Simulation summary

| compound | case | method | remark | segregation energy from the sixth atomic layer to an adatom's place (negative if favourable) [eV] | segregation energy from the sixth atomic layer to the top atomic layer (a site that bears an adatom) (negative if favourable) [eV] | segregation energy from the sixth atomic layer to the top atomic layer (a threefold site) (negative if favourable) [eV] | total-energy difference E_2nd layer − E_6th layer [eV] | segregation energy, 6th atomic layer → 3rd atomic layer (negative = favourable) [eV] |
|---|---|---|---|---|---|---|---|---|
| clean (111) surface of germanium in its 2×2 adatom reconstruction | neutral B atom on Ge's site, 1.66 nm² cell | r²SCAN+rVV10 | this method missed its lab check | 1.22 | 0.78 | 0.24 | -0.22 | -0.18 |